Computed values

r²SCAN+SOC predicts that an orthorhombic BaMg₂Ga₆(100) slab (#71) (4.3 Å film) (remark: doubtful: it includes the strain energy of another functional's geometry) has a surface formation energy of 0.70 J m-2. r2SCAN gives an orthorhombic Sr₂ZnSb₂(100) slab (#36) (9.2 Å film) a surface formation energy of 0.75 J m-2. r2SCAN predicts that an orthorhombic Ca₂LaIr(010) slab (#62) (14.4 Å film) has a surface formation energy of 0.57 J m-2. HSE06 predicts that a monoclinic Rh₅Cu(110) slab (#12) (6.8 Å film) (remark: doubtful: it includes the strain energy of another functional's geometry) has a surface formation energy of 2.43 J m-2. r2SCAN gives a hexagonal Ti₂CuAl₃(101̄0) slab (#194) (8.9 Å film) a surface formation energy of 1.83 J m-2. LDA predicts that a stannite Ag₂CdGeSe₄(100) slab (11.7 Å film) (remark: doubtful: it includes the strain energy of another functional's geometry) has a surface formation energy of 0.64 J m-2. r²SCAN+rVV10 predicts that the (110) surface of Zr4N (Cmce) (11.1 Å film) has a surface formation energy of 2.56 J m-2. HSE03 gives an orthorhombic CoNiSi(110) slab (#62) (7.3 Å film) (remark: doubtful: it includes the strain energy of another functional's geometry) a surface formation energy of 0.94 J m-2. EAM (force field) gives a hexagonal ZrCuAl(101̄0) slab (#189) (5.7 Å film) a surface formation energy of 1.96 J m-2. HSE06 predicts that the (001) surface of YNi2Zn (Pmma) (13.0 Å film) (remark: doubtful: it includes the strain energy of another functional's geometry) has a surface formation energy of 0.90 J m-2. PBEsol predicts that a monoclinic PbSn₄Se₅(100) slab (#12) (18.3 Å film) (remark: doubtful: the cells may differ in a second way, such as a distortion that only some of them made, so their differences needn't come from the stated change) has a surface formation energy of 0.39 J m-2. PBEsol gives a zircon-type EuCrO₄(110) slab (10.3 Å film) a surface formation energy of 0.55 J m-2. HSE06 gives a monoclinic Ti₃InN(010) slab (#12) (8.3 Å film) (remark: doubtful: it includes the strain energy of another functional's geometry) a surface formation energy of 1.76 J m-2. optB88-vdW predicts that the (101) surface of Ti2Ge (P4/nmm) (9.7 Å film) (remark: doubtful: it includes the strain energy of another functional's geometry) has a surface formation energy of 2.38 J m-2. HSE06 gives an orthorhombic Ca₂MgPt₂(100) slab (#71) (6.4 Å film) (remark: doubtful: it includes the strain energy of another functional's geometry) a surface formation energy of 1.04 J m-2. r2SCAN gives a trigonal Ga₃N₂P(112̄0) slab (#156) (5.1 Å film) a surface formation energy of 1.00 J m-2.